According to r²SCAN+U+rVV10, potassium silver manganese bromide (K₃AgMn₂Br₈) (P-3m1) has an average volume per atom of 33.3 Å³ per atom.